{"formula": "ZnSiO3", "sg": "Ibam", "case": "-1% uniaxial strain along [001]", "xc": "DD-r2SCANH", "theoretical minimum direct band gap [eV]": 7.999}
{"formula": "YSc₂Ge₄", "sg": "Immm, #71", "xc": "r²SCAN", "lowest Γ-point phonon frequency excluding acoustic modes (imaginary reported as negative) [cm^-1]": 47.74}
{"formula": "InGa4AlAs6", "sg": "Pmm2", "xc": "HSE06", "cell volume per atom [Å³ per atom]": 23.7}
{"formula": "IrCoAl2", "sg": "P4/mmm", "case": "+3% biaxial strain in the (001) plane, other dimensions held", "xc": "PBEsol", "density of states within about 0.2 eV of the Fermi energy [states/eV per atom]": 0.317, "⟨vF⟩ [10⁵ m/s]": 4.060, "electron spin polarization in an energy window around EF [%]": 21.33, "maximum atom-resolved spin moment [μ_B]": 0.350, "ΔE vs. the undeformed cell [meV per atom]": 31.87, "average in-plane stress (σxx + σyy)/2 (tensile > 0) [GPa]": 12.97}
{"formula": "C₅H₅NO₃S", "sg": "P2₁/c, #14", "case": "at 3 GPa", "xc": "HSE03", "remark": "doubtful", "mh* (harmonic average over directions) [m0]": 4.909}
{"formula": "C₃H₃IO₂", "sg": "Cmce, #64", "xc": "vdW-DF-cx", "remark": "doubtful", "mh* (harmonic average over directions) [m0]": 3.188}
{"formula": "Na4Si3Ge", "sg": "Pmm2", "case": "-0.5% biaxial strain in the (010) plane", "xc": "r2SCAN-L", "density of states within about 0.2 eV of the Fermi energy [states/eV per atom]": 0.269}
{"formula": "CaCu3O4", "sg": "Cmmm", "case": "-0.5% uniaxial strain along [010]", "xc": "r²SCAN", "magnetization M [μB per atom]": 0.12}
{"formula": "Ba₂Mg₄Au₂ZnCd", "sg": "P4mm, #99", "xc": "LDA", "remark": "doubtful", "density of states within about 0.4 eV of the Fermi energy [states/eV per atom]": 0.567}
{"formula": "ordered MnSe₀.₂Te₀.₈", "sg": "I4̄m2, #119", "case": "spins ferromagnetic", "xc": "LDA", "magnetization M [μB per atom]": 2.34}
{"formula": "BaAs₂O₄", "sg": "R3̄m, #166", "xc": "rev-vdW-DF2", "electron effective mass [m0]": 1.85}
{"formula": "IrMn3Ag2", "sg": "Pm", "xc": "PBEsol", "d_min(Ir–first shell) [Å]": 2.607, "first-shell Ir bond distance (max.) [Å]": 2.887}